DFT results

Crystal & Case & Method & Remark & Initial-state Se 3d BE shift vs. the perfect crystal (avg. of 4 atoms, 2.4 Å from defect center) [eV] & Initial-state Zn 2p BE shift vs. the perfect crystal (avg. of 11 atoms, 4.0 Å from defect center) [eV] \\
\hline
zinc-blende ZnSe & point defect $\mathrm{Al_{Zn}}$, q = +1 & r2SCAN & such values missed their lab check, which had only other elements & 0.65 & 0.39 \\